Computed values

compound, symmetry, theory, remark, formation energy [eV atom⁻¹]
Sc2SbS, R-3m, r2SCAN+rVV10+SOC, doubtful: it includes the strain energy of another functional's geometry, -1.63